{"compound": "Pd4 Sc5 Zn1", "space_group": "#123", "system": "neutral Sc(Zn), 40-atom simulation cell", "method": "DFT-PBEsol", "density of states within about 0.4 eV of the Fermi level [states/eV per atom]": 0.870}
{"compound": "Co2 Fe3 Pd1(101) surface", "space_group": "#123", "system": "thickness t = 10.4 Å", "method": "DFT-PBEsol", "work function [eV]": 4.42}
{"compound": "CsBr3", "space_group": "Pnma", "system": "(010) surface, 16.4 Å film", "method": "DFT-r2SCAN", "electron affinity [eV]": 3.84}
{"compound": "Hg1 S1 Se4 Zn4", "space_group": "#22", "method": "mBJ", "onset of strong absorption (10 per μm) [eV]": 2.731, "reflectance at 589 nm [%]": 22.34, "refractive index at 589 nm": 2.780, "extinction coefficient at 589 nm": 0.173, "refractive index at 193 nm": 2.702, "extinction coefficient at 193 nm": 1.869}
{"compound": "S4 Sc5 Si1", "space_group": "#87", "method": "DFT-r2SCAN", "density [g/cm³]": 3.458, "mean distance to the nearest neighbour [Å]": 2.611, "lattice constant a [Å]": 8.338, "lattice constant c [Å]": 5.265, "mean distance from S to its 6 nearest neighbours [Å]": 2.641}
{"compound": "B2 O6 Pb1 Sr1", "space_group": "#148", "system": "neutral V(O), 40-atom cell, chemical potentials of the pure elements", "method": "r²SCAN+rVV10", "formation energy [eV]": 3.34}
{"compound": "Ir1 Mg2 Zn2", "space_group": "#15", "system": "Au(Zn), substitution level 1/12", "method": "MS-B86bl", "remark": "doubtful: it includes the strain energy of another functional's geometry", "substitution energy [eV]": -0.41}
{"compound": "Ru2 V1 Zn1(110) surface", "space_group": "#225", "system": "thickness t = 8.4 Å", "method": "DFT-PBEsol", "density of states within about 0.2 eV of the Fermi level [states/eV per atom]": 0.810}
{"compound": "Fe4 Mg1 Rh5", "space_group": "#123", "method": "MACE-MPA-0 (machine-learned potential)", "formation energy [eV per atom]": -0.15}
{"compound": "RhIn2", "space_group": "P-62m", "system": "(10-10) surface, 6.4 Å film", "method": "DFT-r2SCAN", "remark": "doubtful", "density of states within about 0.2 eV of the Fermi level [states/eV per atom]": 0.677}
{"compound": "Au1 C2 S1 V4", "space_group": "#187", "method": "r²SCAN+D3(BJ)-ATM", "formation energy [eV per atom]": -0.69}
{"compound": "Ga1 Ir2 Ti1", "space_group": "#139", "system": "neutral B(i), 32-atom simulation cell", "method": "HSE12s", "density of states within about 0.4 eV of the Fermi level [states/eV per atom]": 0.199}
{"compound": "Mo13 Nb3", "space_group": "#221", "system": "neutral V(Mo) (site 1 of 4), 32-atom cell, Mo-rich growth conditions", "method": "DFT-r2SCAN", "remark": "doubtful", "formation energy [eV]": 3.98}
{"compound": "In1 Si1 Te3", "space_group": "#162", "system": "Pt(Te), substitution level 1/18", "method": "vdW-DF", "calculated widest gap near the Fermi level [eV]": 0.416, "calculated gap between filled and empty levels [eV]": 0.416}
{"compound": "Ba2TiNbO6", "space_group": "P4/mmm", "system": "neutral Ti interstitial, 30-atom cell", "method": "AM05", "density of states within about 0.4 eV of the Fermi level [states/eV per atom]": 0.330}
{"compound": "Ca2 O3 S3 Ti2", "space_group": "#42", "method": "DFT-PBEsol", "volume [Å³ per atom]": 15.6}
{"compound": "K4AgAu3C8", "space_group": "Fmmm", "method": "SevenNet-0 (machine-learned potential)", "volume [Å³ per atom]": 26.3}
{"compound": "In6Al2P5As3", "space_group": "P1", "system": "Sn substituting for P (site 3 of 5), 1 in 10", "method": "DFT (LDA)", "remark": "doubtful: it includes the strain energy of another functional's geometry", "substitution energy [eV]": 1.48}
{"compound": "Pt8 Ta1", "space_group": "#139", "method": "PET-MAD-S 1.6 (machine-learned potential)", "formation energy [eV per atom]": -0.44}
{"compound": "Ga5 Mn2 Ti1(100) surface", "space_group": "#139", "system": "thickness t = 3.8 Å", "method": "HISS", "net magnetic moment [μB per atom]": 1.16}
{"compound": "Ag3 Cu2 Ir1 Ni1", "space_group": "#8", "method": "MACE-MPA-0 (machine-learned potential)", "transverse speed of sound in a polycrystal [km/s]": 1.640, "elastic Debye temperature [K]": 225.0}
{"compound": "Ag1 Cl6 Cs2 Ir1", "space_group": "#225", "system": "neutral V(Cs), 30-atom cell, chemical potentials of the pure elements", "method": "DFT-HSE06", "remark": "doubtful: it includes the strain energy of another functional's geometry", "formation energy [eV]": 5.01}
{"compound": "strontium mononitride(001) surface", "space_group": "#12", "system": "thickness t = 6.6 Å", "method": "DFT-PBEsol", "density of states within about 0.2 eV of the Fermi level [states/eV per atom]": 0.749}
{"compound": "alpha-silver gallate", "system": "Al(Ga), substitution level 1/13", "method": "DFT-PBEsol", "substitution energy [eV]": -2.82}
{"compound": "Al1 Pt5", "space_group": "#189", "system": "neutral H(i), 36-atom cell, Al-rich growth conditions", "method": "DFT-r2SCAN", "formation energy [eV]": 0.67}
{"compound": "Al5 Mn2 V1", "space_group": "#139", "system": "Re(Mn), substitution level 1/8", "method": "DFT-r2SCAN", "remark": "doubtful", "density of states within about 0.4 eV of the Fermi level [states/eV per atom]": 0.414, "spin polarisation near the Fermi level [%]": -23.86, "net spin moment of the cell [μB]": 17.83, "largest spin moment on one atom [μB]": 3.019}
{"compound": "luzonite (Cu3AsS4)", "system": "Ge(Cu) (site 1 of 2), substitution level 1/12", "method": "WC", "remark": "doubtful: it includes the strain energy of another functional's geometry", "substitution energy [eV]": 0.60}
{"compound": "ZrTeS4", "system": "neutral Zr-on-Te antisite in a sheet, 36-atom cell, from the pure elements", "method": "TM", "remark": "doubtful: it includes the strain energy of another functional's geometry", "formation energy [eV]": -4.89}
{"compound": "Ti2W2CN", "space_group": "I-4m2", "system": "(100) surface, 4.2 Å film", "method": "DFT-r2SCAN", "work function [eV]": 3.93}
{"compound": "Ga1 I4 Y1", "space_group": "#12", "method": "DD-r²SCANH", "calculated band gap [eV]": 2.53}
{"compound": "Sc3 Se1(001) surface", "space_group": "#63", "system": "thickness t = 4.2 Å", "method": "r²SCAN+D3(BJ)-ATM+SOC", "work function [eV]": 3.10}
{"compound": "D019 Ti3In", "space_group": "#194", "system": "Ta(In), substitution level 1/6", "method": "DFT-r2SCAN", "lattice constant a [Å]": 5.896, "lattice constant c [Å]": 4.775, "mean distance from the doped site to its 12 nearest neighbours [Å]": 2.895, "change in volume per atom [%]": -0.044}